Computed values

According to r2SCAN+rVV10, the reaction O-H* + MoCl5 → O-MoCl4* + HCl at a full inhibitor layer of butylphosphonic acid (bound by BuPO3H2 + OH* → PC4H10O3* + H2O; 3.4 per nm²), less one molecule per cell, on amorphous SiO2 film surface with an areal OH density of 4.1/nm² (in-plane cell area 1.45 nm²) (remark: not checked against measurements; one patch of a glass that a learned potential made; the separated products may be too high; the slab has a lower form) has a reaction energy (from the separated reactants to the separated products) of -0.59 eV.

At the r2SCAN-D4//ωB97X-D3(BJ) level, the gas-phase dissociative ionization e⁻ + Ga(vinyl) → Ga⁺ + C2H3 + 2 e⁻ (remark: not checked against measurements) shows a thermochemical threshold energy at 0 K of 9.02 eV.

At the rev-vdW-DF2 level, solid C3H12BN (SMILES [BH3-][N+](C)(C)C) (molecular crystal, space group R3m, Z = 1 in the primitive cell) shows a density of 0.901 g/cm³, a lattice constant a of 8.937 Å, a lattice constant c of 5.832 Å and a lowest optical phonon wavenumber at Γ of 38 cm-1.

At the r2SCAN with semicore states level, an In atom (bonded to 6 O at 2.04 to 2.47 Å) in amorphous In-Ga oxide (In:Ga = 3:1) (defect-free, quenched sample 2) (remark: such values missed their lab check, which had only other elements; a learned potential made the glass) shows a quadrupole coupling C_Q of ¹¹⁵In of 336 MHz.

At the HSE06 on r2SCAN geometries level, an O atom (bonded to 1 In and 2 Ga at 1.83 to 2.06 Å) in a-In–Ga–Zn–O with cation ratio In:Ga:Zn = 1:4:1 (quenched sample no. 1, free of defects) (remark: such values missed their lab check; a learned potential made the glass; the sign means little, as η is near 1) shows a quadrupole coupling C_Q of ¹⁷O of 4.71 MHz.

At the r2SCAN+rVV10 level, the reaction MoO2Cl2 → MoO2Cl* + Cl* on Pt(111) (clean surface) (in-plane cell area 1.07 nm²) (remark: this method missed its lab check on barriers; a higher saddle may lie on the way; a lower path may exist; its electronic state is in doubt) shows a transition-state energy (relative to the separated reactants) of -1.59 eV.

At the r2SCAN+rVV10 level, HF on the 0.5 ML threefold-O (2×1) precovered Mo(110) surface (non-dissociative adsorption, θ = 0.89 nm⁻²) (remark: at best metastable, as a reacted form is lower in r2SCAN+rVV10) shows a net Bader charge on the adsorbate of -0.03 e and a work function change on adsorption of -0.04 eV.

At the binary-encounter-Bethe (BEB) theory on Hartree-Fock orbitals with an ωB97M-V threshold level, gaseous HfCp2Me2 (name: bis(cyclopentadienyl)dimethylhafnium) (remark: not checked against measurements; its ionization threshold is unsure; Hartree-Fock's electronic state may differ from DFT's) shows an electron-impact ionization rate coefficient (Maxwellian electrons, kT = 2 eV) of 1.2e-15 m³/s, an electron-impact ionization rate coefficient (Maxwellian electrons, kT = 3 eV) of 8.2e-15 m³/s, an electron-impact ionization rate coefficient (Maxwellian electrons, kT = 5 eV) of 4.7e-14 m³/s and an electron-impact ionization rate coefficient (Maxwellian electrons, kT = 10 eV) of 2.3e-13 m³/s.

At the HSE06 + Boltzmann transport with a constant mean free path level, tetragonal LaNiAsO in P4/nmm, No. 129 (after r2SCAN structural relaxation) (remark: not checked against measurements) shows a transverse orbital magnetoresistance Δρ/ρ (averaged over three axes, with field times mean free path at 100 T nm) of 0.34 %, a transverse orbital magnetoresistance Δρ/ρ (averaged over three axes, with field times mean free path at 1000 T nm) of 27 %, a longitudinal orbital magnetoresistance Δρ/ρ (averaged over three axes, with field times mean free path at 100 T nm) of 0.18 % and a longitudinal orbital magnetoresistance Δρ/ρ (averaged over three axes, with field times mean free path at 1000 T nm) of 11 %.

According to r2SCAN meta-GGA, a H_{i}-Si_{In} pair in cubic In2O3 (q = +2, 6-fold coordinated In site, host In–O bond lengths 2.13–2.23 Å) has a Bader charge of O (one atom 1.0 Å from the defect's centre) of -1.33 e, a Bader charge of O (one atom 2.0 Å from the defect's centre) of -1.49 e, a Bader charge of O (mean over 2 atoms 2.2 Å from the defect's centre) of -1.48 e, a Bader charge of In (mean over 2 atoms 2.3 Å from the defect's centre) of 1.94 e, a Bader charge of In (one atom 2.4 Å from the defect's centre) of 1.94 e and a Bader charge of O (one atom 3.3 Å from the defect's centre) of -1.30 e.

According to LAK, V3GeC in Cmcm (r2SCAN structure, axes a < c < b) has a product ρλ of resistivity and mean free path (constant mean free path, along a) of 23.6 ×10⁻¹⁶ Ω m², a product ρλ of resistivity and mean free path (constant mean free path, along b) of 20.2 ×10⁻¹⁶ Ω m², a product ρλ of resistivity and mean free path (constant mean free path, along c) of 9.81 ×10⁻¹⁶ Ω m² and a product ρλ of resistivity and mean free path (constant mean free path, from the conductivity's mean over directions) of 15.5 ×10⁻¹⁶ Ω m².

According to r2SCAN with HSE06 band edges, the C_{Zn} defect in zinc blende ZnSe (chemical potentials referenced to the elemental phases) (remark: not checked against measurements) has a formation energy with Fermi level in mid gap of 6.74 eV and a most stable charge with Fermi level in mid gap of 0.00 e.